PBE0 run on cubic BiK2IO6 [Fm-3m] finished: theoretical band gap = 3.23 eV
B3LYP+SOC run on stannite CdCu2SiTe4, biaxially strained by +1% in the (001) plane finished: theoretical band gap = 1.09 eV
r2SCAN run on monoclinic ordered In0.25Al0.25Ga0.5P0.25Sb0.75 [Cm] finished: volume = 28.1 Å³ per atom
HSE06 run on monoclinic Rb5HBr3F [Cm], at the lattice parameters of Cs5HBr3F finished: theoretical smallest direct gap = 4.029 eV
r2SCAN run on Cu3TaS2Te2 [Cmm2], at 6 GPa finished: lowest optical phonon at the zone centre (negative if imaginary) = 65.86 cm⁻¹, mean electronic relative permittivity = 8.538, long-wavelength refractive index (mean over directions) = 2.922
LDA run on cubic Au3Cr [Pm-3m] finished: volume = 16.2 Å³ per atom
PBEsol run on trigonal ordered Si0.5Ge0.5 [P3m1], biaxially strained by +1.5% in the (0001) plane finished: lowest optical phonon at the zone centre (negative if imaginary) = 56.49 cm⁻¹
LDA run on monoclinic ordered PbCdS1.5Te0.5 [Cm] (remark: doubtful: it relaxed to a cell whose proportions differ from the given one's by over 8%) finished: bulk modulus = 59 GPa
PBEsol run on rhombohedral ordered Mg0.4Cd0.4Zn0.2Te [R3m] finished: bulk modulus = 40 GPa
PBEsol+DMFT run on orthorhombic TiHfGe [Ima2] finished: largest lasting moment of a d shell in the paramagnet = 0.098 μB, largest instantaneous moment of a d shell = 1.630 μB, mass enhancement of the quasiparticles = 1.108
LDA run on triclinic AlTlZnSeTe3 [P1] finished: volume = 28.8 Å³ per atom
DD-r2SCANH run on CsZnI3 [Cmc21] finished: theoretical band gap = 5.65 eV
rSCAN run on hexagonal CsS [P-6m2] finished: theoretical band gap = 1.71 eV
PBEsol run on Cd2ZnO3 [Cc] finished: volume = 14.5 Å³ per atom
r2SCAN run on hexagonal ScFrTe2 [P6_3/mmc] finished: volume = 37.0 Å³ per atom
r2SCAN run on monoclinic CaP2 [P2_1/m] finished: lowest optical phonon at the zone centre (negative if imaginary) = 96.84 cm⁻¹
PBEsol run on W2CoIrNi2Si6 [Fmm2] finished: density of states within about 0.4 eV of the Fermi level = 0.609 states/eV per atom, shear modulus (Hill average) = 65.22 GPa, Young's modulus (Hill average) = 175.0 GPa, highest zone-centre vibration of the computed cell = 385.5 cm⁻¹, energy of mixing from WCoNiSi3 and WIrNiSi3 in the Pmm2 structure = 1.804 meV/atom, Poisson's ratio (Hill average) = 0.341
HISS run on monoclinic AgSeO3 [P2_1/m] finished: theoretical smallest direct gap = 3.478 eV
r2SCAN run on cubic ZnRuZrSc [F-43m] finished: electron-phonon coupling constant λ = 0.604, electrons' mean free path at 300 K = 3.209 nm
HSE06 run on Na2RuO2Cl4 [I4/mmm] finished: theoretical smallest direct gap = 3.253 eV
HSE06 run on MnPbAl2 [I4/mmm] finished: theoretical band gap = 0.00 eV
SevenNet-l3i5 (machine-learned potential) run on cubic PtOs4Hf [F-43m] (remark: without LO-TO splitting) finished: highest zone-center phonon = 270 cm⁻¹
MS-B86bl run on tetragonal Mo5HfGe2 [P-4m2] finished: volume = 15.5 Å³ per atom
r2SCAN run on ZrPd3 [Pm-3m] finished: density = 10.66 g/cm³, mean distance to the nearest neighbour = 2.827 Å, lattice constant a = 3.998 Å, mean distance from the Pd site to its 12 nearest neighbours = 2.827 Å